DFT results

| compound | system | method | remark | result |
|---|---|---|---|---|
| amorphous SiO2 with 4.1 OH per nm² | C atom (in a molecule with no bond to the surface; bonded to 2 H, O and C; C-O 1.44 Å, C-C 1.51 Å) of intact adsorbed (3-aminopropyl)triethoxysilane, coverage 0.69 per nm² | r2SCAN+rVV10 | one small patch, and a learned potential made the glass; the surface is metastable, as it has a lower form | C-H bond distance 1.09 Å; height z (z = 0 at the top heavy atom of the adsorbate-free surface) -0.6 Å |
| a-HfO2 (6.7 OH/nm²) | C atom (bonded to 3 H and Si; one of 3 alike) of intact adsorbed SiMe3(OMe), coverage 0.84 per nm² | r2SCAN+rVV10 | one small patch, and a learned potential made the glass | C-H bond distance 1.09 Å; C-Si bond distance 1.86 Å; height z (z = 0 at the top heavy atom of the adsorbate-free surface) 0.0 Å |
| adsorbate-free Si(100) with buckled Si-Si dimers in a p(2×2) arrangement | C atom (in CH3; bonded to 3 H, and to Si of the surface) of reacted BMe3 (split into C2H6B (on Si) and CH3 (on Si)), coverage 0.85 per nm² | r2SCAN+rVV10 | other products may be lower | C-H bond distance 1.09 Å; interatomic distance of the C-Si bond (adsorbate to substrate) 1.89 Å; height z (z = 0 at the top heavy atom of the adsorbate-free surface) 1.5 Å |
| pristine CoSi2(111) terminated by a complete Si–Co–Si triple layer | C atom (bonded to H, O and 2 C) of intact adsorbed AlMe2(OiPr), coverage 0.91 per nm² | r2SCAN+rVV10 | at best metastable, as a reacted form is lower | C-H bond distance 1.10 Å; C-O bond distance 1.48 Å; bond length d(C-C) 1.51 Å; height z (z = 0 at the top heavy atom of the adsorbate-free surface) 2.6 Å |
| Mo(110), with half a layer of O in threefold hollows (2×1) | C atom (bonded to 3 H and C; one of 2 alike) of intact adsorbed 3-hexyne, coverage 0.89 per nm² | r2SCAN+rVV10 | a bond of the surface opens | C-H bond distance 1.09 Å; bond length d(C-C) 1.53 Å; height z (z = 0 at the top heavy atom of the adsorbate-free surface) 2.7 Å |
| bare α-Al2O3(0001) | C atom (bonded to 2 H and 2 C) of intact adsorbed EtCOOH, coverage 0.73 per nm² | r2SCAN+rVV10 | at best metastable, as a reacted form is lower | C-H bond distance 1.09 Å; shortest C–C bond 1.48 Å; length of the longest carbon–carbon bond 1.54 Å; height z (z = 0 at the top heavy atom of the adsorbate-free surface) 2.8 Å |
| adsorbate-free Ru(0001) | C atom (bonded to H, 2 C and Hf; one of 5 alike) of intact adsorbed HfCp(NMe2)3, coverage 0.99 per nm² | r2SCAN+rVV10 | - | C-H bond distance 1.08 Å; shortest C–C bond 1.40 Å; length of the longest carbon–carbon bond 1.42 Å; C-Hf bond distance 2.63 Å; height z (z = 0 at the top heavy atom of the adsorbate-free surface) 5.1 Å |
| adsorbate-free Rh(111) | C atom (bonded to H, 2 C and Ru, and to Rh of the surface) of intact adsorbed Ru(EtCp)2, coverage 1.01 per nm² | r2SCAN+rVV10 | partly dissociated, with a bond stretched by over 18% | C-H bond distance 1.12 Å; bond length d(C-C) 1.44 Å; C-Ru bond distance 2.30 Å; interatomic distance of the C-Rh bond (adsorbate to substrate) 2.33 Å; height z (z = 0 at the top heavy atom of the adsorbate-free surface) 2.4 Å |